Task: estimate the DFT (r2SCAN) result for TiAl5 (C2/m).
Answer: density of electronic states g(E) within roughly 0.2 eV on either side of the Fermi level 0.633 states/eV per atom

Q: What does DFT (PBEsol) give for a (100)-oriented film of YPd2Si2 (about 8 Å thick, with Ni for the outermost Pd) (remark: doubtful)?
A: The density of electronic states g(E) within roughly 0.2 eV on either side of the Fermi level is 0.585 states/eV per atom.

Q: What does DFT (r2SCAN) give for the (001) surface of LaIr4Ge6 (I-42m) (13.4 Å film)?
A: The density of electronic states g(E) within roughly 0.2 eV on either side of the Fermi level is 0.471 states/eV per atom.

Task: estimate the DFT-LDA result for Hf2AlC MAX phase (P63/mmc).
Answer: density of electronic states g(E) within roughly 0.2 eV on either side of the Fermi level 0.310 states/eV per atom

Q: What does DFT (r2SCAN) give for a (010)-oriented film of Sc3In2Se6 (about 12 Å thick (on the ordered crystal's own axes), with Bi for the outermost In)?
A: The density of electronic states g(E) within roughly 0.2 eV on either side of the Fermi level is 0.290 states/eV per atom.

Task: estimate the r2SCAN+SOC result for the (010) face of TiPtSi2 (Pmn2_1) (11.1 Å film).
Answer: density of electronic states g(E) within roughly 0.2 eV on either side of the Fermi level 0.674 states/eV per atom

Task: estimate the DFT-LDA result for the (010) face of Co2Pd2Ni3 (Imm2) (8.8 Å film).
Answer: density of electronic states g(E) within roughly 0.2 eV on either side of the Fermi level 1.419 states/eV per atom, degree of spin polarisation around EF -76.10 % and largest local spin magnetic moment μ_spin 1.942 μ_B

Task: estimate the DFT (PBEsol) result for a (100)-oriented film of YNiSiN (about 7 Å thick (on the ordered crystal's own axes)).
Answer: density of electronic states g(E) within roughly 0.2 eV on either side of the Fermi level 0.564 states/eV per atom

Task: estimate the DFT-LDA result for a (0001)-oriented film of La (about 15 Å thick, with Ce for the outermost La).
Answer: density of electronic states g(E) within roughly 0.2 eV on either side of the Fermi level 4.006 states/eV per atom, degree of spin polarisation around EF 37.25 % and largest local spin magnetic moment μ_spin 0.751 μ_B

Q: What does DFT (r2SCAN) give for LaAgGa2Al (I-4m2)?
A: The density of electronic states g(E) within roughly 0.2 eV on either side of the Fermi level is 0.245 states/eV per atom.

Q: What does hybrid DFT (HSE06) give for ScZrP2 (P4/mmm)?
A: The density of electronic states g(E) within roughly 0.2 eV on either side of the Fermi level is 0.283 states/eV per atom and the Fermi velocity averaged over the Fermi surface is 8.577 10⁵ m/s.

Q: What does DFT (PBEsol) give for the (001) face of Sc3Mo4 (I4/mmm) (12.6 Å film)?
A: The density of electronic states g(E) within roughly 0.2 eV on either side of the Fermi level is 0.895 states/eV per atom.

Task: estimate the optB88-vdW result for Ta2CSeTe (P3m1).
Answer: density of electronic states g(E) within roughly 0.2 eV on either side of the Fermi level 0.204 states/eV per atom

Task: estimate the HISS result for the (110) face of Ba2Cd (I4/mmm) (17.8 Å film).
Answer: density of electronic states g(E) within roughly 0.2 eV on either side of the Fermi level 0.917 states/eV per atom

Q: What does DFT (r2SCAN) give for the (110) face of HfZr3CN3 (P4mm) (9.1 Å film)?
A: The density of electronic states g(E) within roughly 0.2 eV on either side of the Fermi level is 0.269 states/eV per atom.

Task: estimate the r2SCAN+D3(BJ) result for TaSnSSe3 (Pm).
Answer: density of electronic states g(E) within roughly 0.2 eV on either side of the Fermi level 0.395 states/eV per atom

Task: estimate the DFT-LDA result for a (001) film of Ba4InO (about 9 Å thick (on the ordered crystal's own axes)).
Answer: density of electronic states g(E) within roughly 0.2 eV on either side of the Fermi level 1.269 states/eV per atom

Task: estimate the MGGAC result for the (001) surface of bct Sn (I4/mmm) (21.9 Å film).
Answer: density of electronic states g(E) within roughly 0.2 eV on either side of the Fermi level 0.487 states/eV per atom

Task: estimate the MS0 result for the (101) face of MgHf2Ir3 (P4/mmm) (12.0 Å film).
Answer: density of electronic states g(E) within roughly 0.2 eV on either side of the Fermi level 0.454 states/eV per atom

Task: estimate the DFT (r2SCAN) result for the (110) surface of CV2 (Pbcn) (10.6 Å film).
Answer: density of electronic states g(E) within roughly 0.2 eV on either side of the Fermi level 0.748 states/eV per atom

Q: What does r2SCAN+rVV10+SOC give for the (001) surface of V2Mo5 (C2/m) (13.6 Å film)?
A: The density of electronic states g(E) within roughly 0.2 eV on either side of the Fermi level is 0.656 states/eV per atom.

Q: What does DFT (r2SCAN) give for the (001) face of FeCo2 (C2/m) (11.9 Å film)?
A: The density of electronic states g(E) within roughly 0.2 eV on either side of the Fermi level is 0.709 states/eV per atom, the degree of spin polarisation around EF is -60.89 % and the largest local spin magnetic moment μ_spin is 2.870 μ_B.

Q: What does DFT (PBEsol) give for a (10-10) film of Y3CuAl5 (about 12 Å thick (on the ordered crystal's own axes), with Lu for the outermost Y)?
A: The density of electronic states g(E) within roughly 0.2 eV on either side of the Fermi level is 0.474 states/eV per atom.

Q: What does HSEsol+SOC give for the (110) surface of LaTa2Ru3 (P4/mmm) (8.9 Å film)?
A: The density of electronic states g(E) within roughly 0.2 eV on either side of the Fermi level is 0.707 states/eV per atom.

Task: estimate the rev-vdW-DF2 result for the (100) face of TiMo2Al2 (P4/mbm) (13.5 Å film).
Answer: density of electronic states g(E) within roughly 0.2 eV on either side of the Fermi level 0.665 states/eV per atom

Q: What does r2SCAN+SOC give for the (11-20) surface of SrCuGe (P63/mmc) (6.2 Å film)?
A: The density of electronic states g(E) within roughly 0.2 eV on either side of the Fermi level is 0.668 states/eV per atom.

Task: estimate the hybrid DFT (HSE06) result for Y4AgAl3 (P4/mmm).
Answer: density of electronic states g(E) within roughly 0.2 eV on either side of the Fermi level 0.432 states/eV per atom

Q: What does DFT (r2SCAN) give for the (100) face of LaRh2P2 (I4/mmm) (4.1 Å film)?
A: The density of electronic states g(E) within roughly 0.2 eV on either side of the Fermi level is 0.942 states/eV per atom.

Task: estimate the r2SCAN+rVV10 result for the (110) face of TaNi2Ga (Fm-3m) (8.4 Å film).
Answer: density of electronic states g(E) within roughly 0.2 eV on either side of the Fermi level 0.673 states/eV per atom

Task: estimate the DFT (PBEsol) result for the (100) surface of PtAgCu2 (I4/mmm) (6.0 Å film) (remark: doubtful).
Answer: density of electronic states g(E) within roughly 0.2 eV on either side of the Fermi level 0.305 states/eV per atom

Task: estimate the PBEsol+SOC result for the (110) face of CrMnRuSb (F-43m) (4.3 Å film).
Answer: density of electronic states g(E) within roughly 0.2 eV on either side of the Fermi level 0.996 states/eV per atom, largest local spin magnetic moment μ_spin 3.667 μ_B and maximum magnitude of the site-projected orbital moment 0.026 μ_B

Task: estimate the hybrid DFT (HSE06) result for a (11-20)-oriented film of Hf3TiP4 (about 7 Å thick, with As for the outermost P).
Answer: density of electronic states g(E) within roughly 0.2 eV on either side of the Fermi level 0.424 states/eV per atom